First-principles data

According to rev-vdW-DF2, adsorbed Al(CH$_3$)$_3$ on Al-terminated RuAl(100) carrying 5.6 pre-adsorbed Cl per nm² (A = 1.07 nm²) (remark: the search may have missed a lower arrangement of the layer) has a Bader net charge Q$_{ads}$ of -0.22 e, a work function change upon adsorption, ΔΦ of -0.58 eV and a highest harmonic vibrational frequency of the adsorbate of 3013 cm^-1. At the rev-vdW-DF2 level, SiH$_2$Cl adsorbed on the Si-terminated (112) surface of tetragonal WSi$_2$ precovered with Si at 14.5 nm⁻² (A = 1.24 nm²) (remark: the surface itself rearranges; the search may have missed a lower arrangement of the layer) shows a Bader net charge Q$_{ads}$ of -0.02 e, a work function change upon adsorption, ΔΦ of 0.29 eV and a highest harmonic vibrational frequency of the adsorbate of 2162 cm^-1.